Task: estimate the r2SCAN+rVV10 result for a substrate-free HfO2 film 3 cation layers thick, cut parallel to the (101) plane of the tetragonal P42/nmc crystal (indexed on a 3.6 × 3.6 × 5.2 Å cell, with 4 H2O taken up on each face per 45 Å² cell) (remark: not checked against measurements; it may have no barrier to the lower form; only metastable).
Answer: longitudinal surface stress along the 7.13 Å edge of the surface cell (negative if compressive) -1.47 N/m, in-plane surface stress normal to the 7.13 Å lattice vector (positive = tensile) 1.16 N/m and shear surface stress abs(f12) (axis 1 along the 7.13 Å lattice vector) 0.01 N/m